First-principles data

Crystal  Space group  Method  Remark  ΔE_f [eV per atom]  observed
SnAu2F8  P-1, No. 2  r²SCAN+D3(BJ)  -  -1.74  -
TiAuCu2  Fm-3m, No. 225  OFR2  -  -0.20  -
SnGe2  I41/amd  DFT-HSE06  doubtful: it includes the strain energy of another functional's geometry  0.06  -
MgTl2SiTe3Se  Cm, No. 8  DFT-r2SCAN  -  -0.56  -
Y3Pd2Sn3  P-62m  DFT-r2SCAN  -  -0.89  -
Ta5Se2  I4/mmm  OFR2  doubtful: it includes the strain energy of another functional's geometry  -0.42  -
Sr2CaAu  Pnma  DFT-r2SCAN  -  -0.47  -
Sr3Li2AuSn3  R32, No. 155  PET-OMAD-S (machine-learned potential)  -  -0.60  -
Sn2GeSi2  C2/m  MACE-MPA-0 (machine-learned potential)  -  0.10  -
Sc2Pt5Ge  Pbam, No. 55  optB88-vdW  doubtful: it includes the strain energy of another functional's geometry  -0.96  -
V3B3C  Cmcm, No. 63  optB88-vdW  doubtful: it includes the strain energy of another functional's geometry  -0.72  -
VSn2PtS8  Cm, No. 8  MACE-MPA-0 (machine-learned potential)  doubtful: it includes the strain energy of another functional's geometry  -0.43  -
Al3PAs2  Cmc21  DFT (LDA)  doubtful: it includes the strain energy of another functional's geometry  -0.51  -
CsRbCaCl4  I4mm, No. 107  PET-MAD-S 1.6 (machine-learned potential)  -  -2.51  -
MgCr5Te8  F-43m  SevenNet-0 (machine-learned potential)  -  -0.31  -
Ti6CoCu5  Cmm2, No. 35  r²SCAN+rVV10  -  -0.13  -
ordered Zr0.5Ti2.5Sn  Pmm2, No. 25  DFT-PBEsol  -  -0.32  -
CaMgSn2P4O16  C2/m, No. 12  PBEsol+D3(BJ)  doubtful: it includes the strain energy of another functional's geometry  -2.33  -
Mg2Pd8Zn  P4/mmm, No. 123  rev-vdW-DF2  doubtful: it includes the strain energy of another functional's geometry  -0.34  -
AgCu5  Cmmm, No. 65  r²SCAN+SOC  doubtful: it includes the strain energy of another functional's geometry  0.07  -
Ti3CoRu2Si3  Amm2, No. 38  DFT (LDA)  doubtful: it includes the strain energy of another functional's geometry  -0.85  -
Zr3Fe2CoGa3  P-6, No. 174  DFT-PBEsol  -  -0.50  -
V4SnC2Se  P-6m2, No. 187  SevenNet-l3i5 (machine-learned potential)  -  -0.46  -
Hf2BN  Cmcm, No. 63  DFT-HSE06  doubtful: it includes the strain energy of another functional's geometry  -1.29  -
HfTa2Al2  P4/mbm, No. 127  MACE-MPA-0 (machine-learned potential)  -  -0.22  -
Sr2PdCuAs2  P-6m2  DFT-PBEsol  -  -0.89  -
Zr2RuPtGe2  Pmc21, No. 26  DFT-r2SCAN  -  -0.94  -
MgLaCuGa2  I-4m2, No. 119  r²SCAN+SOC  doubtful: it includes the strain energy of another functional's geometry  -0.46  -
BaPbF6  R-3, No. 148  PET-MAD-S 1.6 (machine-learned potential)  -  -3.00  -
TiAlPt10P2  I4/mmm, No. 139  mBEEF  -  -0.75  -
PtO2  Pa-3, No. 205  WC  doubtful: it includes the strain energy of another functional's geometry  -0.59  PtO2 (phase not stated): formation enthalpy -133.3 kJ/mol
Ga3Al2PSb4  R3m  r²SCAN+SOC  doubtful: it includes the strain energy of another functional's geometry  -0.25  -